CdGa4Sb4Se [R3m, rhombohedral], (0001) biaxial strain, ε∥ = +1.6%, ε⊥ = 0; PBEsol; energy relative to the unstrained structure: 5.050 meV per atom; mean in-plane stress σ∥ (positive = tensile): 1.856 GPa
In2AlGaSe4 [P1, triclinic]; r2SCAN; threshold energy for strong absorption (10 per micrometer): 1.843 eV; optical reflectivity at a wavelength of 589 nm: 33.23 %; real part of the complex refractive index at 589 nm: 3.612; imaginary part of the refractive index at 589 nm: 0.607; real part of the complex refractive index at 193 nm: 1.641; imaginary part of the refractive index at 193 nm: 2.005
HfCoGe [Pnma], +1% uniaxial strain along [010]; BEEF-vdW; computed band gap Eg: 0.00 eV
GeAsSe [Pnna, orthorhombic], under biaxial strain of +1.5% in the (001) plane; rev-vdW-DF2 (remark: doubtful); harmonic average of the effective mass of holes over crystal directions: 0.826 m_0
AuIn [Pnma], +2.4% uniaxial strain along [100]; rev-vdW-DF2; average DOS within approximately ±0.2 eV of the Fermi level: 0.315 states/eV per atom
Au5AgSb [P4/mmm, tetragonal]; vdW-DF; softest optical mode frequency at q = 0 (negative if unstable): 45.09 1/cm
C10H10Cl2HgN6O2 [P-1], at 3 GPa; r²SCAN+D3(BJ) (remark: without LO-TO splitting); highest-frequency Γ mode without LO–TO splitting: 3539 1/cm
Ti3Cu2AgS8 [R-3m, rhombohedral]; LDA (remark: doubtful: it includes the strain energy of another functional's geometry); E_form: -1.01 eV/atom